Simulation summary

HSE06 predicts that an O vacancy near the interface of m-ZrO2(001) on a-SiO2 (depth 0.8 Å into m-ZrO2 measured from interface 2, 2 Zr neighbours) (remark: one site in one model; this method missed its lab check) has a (+2/+1) charge transition level above the VBM of monoclinic ZrO2 of 3.78 eV, an ε(+2/+1) below the conduction band minimum of monoclinic ZrO2 of 1.43 eV, an ε(+2/+1) − E_VBM, a-SiO2 of 4.41 eV, an E_c − E(+2/+1), amorphous SiO2 of 3.07 eV, a (+1/0) charge transition level above the VBM of monoclinic ZrO2 of 4.38 eV and an ε(+1/0) below the conduction band minimum of monoclinic ZrO2 of 0.83 eV.